| crystal | space group | case | functional | result |
|---|---|---|---|---|
| PtNi3Cu2Al4 | P3m1 | - | HSE06 | D(E) averaged from about 0.4 eV below to about 0.4 eV above EF 0.358 states/eV per atom |
| Fe5Co3B8 | Pm | - | r²SCAN | D(E) averaged from about 0.4 eV below to about 0.4 eV above EF 0.526 states/eV per atom; near-EF spin polarization -41.99 %; largest on-site spin moment 1.652 μ_B |
| Ag1 La8 Rh5 | No. 82 | - | HSE06 | D(E) averaged from about 0.4 eV below to about 0.4 eV above EF 0.467 states/eV per atom |
| Au1 B1 | No. 69 | - | LDA | D(E) averaged from about 0.4 eV below to about 0.4 eV above EF 0.263 states/eV per atom |
| TiIrAl5 | P4/mmm | neutral Al vacancy (12-fold site), 28-atom cell | BLYP | D(E) averaged from about 0.4 eV below to about 0.4 eV above EF 0.410 states/eV per atom |
| Co3 Pd1 | No. 139 | copper dopant on a cobalt site (site 2 of 2), doped with 16.7% copper | TM | D(E) averaged from about 0.4 eV below to about 0.4 eV above EF 0.920 states/eV per atom; near-EF spin polarization -68.90 %; net spin magnetization integrated over the cell 9.696 μ_B; largest on-site spin moment 1.920 μ_B |
| In3 La12 Mg1 | No. 123 | - | r²SCAN | D(E) averaged from about 0.4 eV below to about 0.4 eV above EF 1.241 states/eV per atom |
| fcc silver | - | substitutional platinum, doped with 6.25% platinum | r2SCAN+rVV10 | D(E) averaged from about 0.4 eV below to about 0.4 eV above EF 0.266 states/eV per atom |